DFT results

Within SevenNet-l3i5 (machine-learned potential), IrCoNi2Si2 in P4mm is found to have a volume of 12 A^3/atom.